DFT results

r²SCAN predicts that InGa3Al2N6 [C222] has an a of 4.539 Å, a b of 13.61 Å, a lattice constant c of 4.536 Å, a ρ of 5.477 g/cc, a ⟨d_NN⟩ of 1.935 Å and a distance from nitrogen to the closest atom in its first coordination shell of 1.901 Å.
r²SCAN+D3(BJ) gives C8H10ClN3O [P-1] an a of 7.014 Å, a b of 8.416 Å, a lattice constant c of 8.605 Å, a ρ of 1.456 g/cc, a ⟨d_NN⟩ of 1.138 Å and a distance from nitrogen to the closest atom in its first coordination shell of 1.021 Å.
r²SCAN gives HfZr5GaSb2 [Amm2] ((001) in-plane biaxial strain of -3%) an a of 3.809 Å, a b of 12.79 Å, a lattice constant c of 7.792 Å, a ρ of 8.293 g/cc, a ⟨d_NN⟩ of 2.822 Å and a distance from hafnium to the closest atom in its first coordination shell of 2.667 Å.
GGA-PBEsol predicts that SrCaAl2O5 [Cm] has an a of 7.612 Å, a b of 14.68 Å, a lattice constant c of 5.320 Å, a ρ of 4.070 g/cc, a ⟨d_NN⟩ of 1.946 Å and an interaxial angle β in the conventional cell of 134.1 deg.
GGA-PBEsol predicts that Y4Co3Zn [Pmm2] ((010) in-plane biaxial strain of -0.5%) has an a of 3.944 Å, a b of 3.994 Å, a lattice constant c of 10.21 Å, a ρ of 6.175 g/cc, a ⟨d_NN⟩ of 2.594 Å and a distance from yttrium to the closest atom in its first coordination shell of 2.755 Å.
r²SCAN+D3(BJ) predicts that Cu4Sb4Se3STe4 [Pm] (-2% biaxial strain in the (001) plane) has an a of 6.999 Å, a b of 4.049 Å, a lattice constant c of 14.01 Å, a ρ of 6.451 g/cc, a ⟨d_NN⟩ of 2.648 Å and a distance from tellurium to the closest atom in its first coordination shell of 2.581 Å.
HSE06+D3 predicts that C16H16N2S4 [P-1] (at 4 GPa) has an a of 5.825 Å, a b of 7.170 Å, a lattice constant c of 8.881 Å, a ρ of 1.783 g/cc, a ⟨d_NN⟩ of 1.195 Å and a distance from sulfur to the closest atom in its first coordination shell of 1.631 Å.
GGA-PBEsol gives TaNb2Co8Al [R3m] (under uniaxial strain of -0.5% in the [0001] direction) an a of 4.672 Å, a lattice constant c of 22.75 Å, a ρ of 10.02 g/cc, a ⟨d_NN⟩ of 2.438 Å, a distance from aluminum to the closest atom in its first coordination shell of 2.684 Å and a maximum first-shell Al–neighbour separation r_max of 2.832 Å.